At the r2SCAN meta-GGA level, Ni₂CuAu [I4̄m2, No. 119] shows a net spin moment of 0.32 μ_B/atom.
According to r2SCAN meta-GGA, GdScGe₂O₇ [C2, No. 5] has a magnetic polarization J of 0.56 T.
At the r2SCAN+rVV10 level, GaGeAsSe [P3m1, No. 156] shows an electron effective mass of 0.26 m₀.
According to r2SCAN+U+rVV10, YCrBr₆ [C2, No. 5] has a m*_e (∥ layers) of 4.7 m₀, an electron density-of-states effective mass of 3.2 m₀, an effective density of states in the conduction band at 300 K of 1.4e+20 per cm³, an energy of the next same-spin conduction band above the lowest conduction band of 0.07 eV, an E_CBM(opposite spin) − E_CBM of 1.41 eV and an effective mass of holes of 2.6 m₀.